Compound  Symmetry  Theory  Result
ordered MgTe0.5S0.5  I-42d  r²SCAN  phonon-induced slope of Eg(T) at 300 K without thermal expansion -1.10 meV/K; constant-volume zero-point band-gap renormalisation -204 meV; vibrational correction to the static bandgap at 300 K without lattice expansion -435 meV
IrSb2  P2_1/c  r²SCAN  thermal-expansion term (dE_g/dT)_TE at 300 K -0.06 meV/K; band gap shift due to zero-point lattice expansion -5 meV; band gap shift at 300 K due to zero-point and thermal lattice expansion -20 meV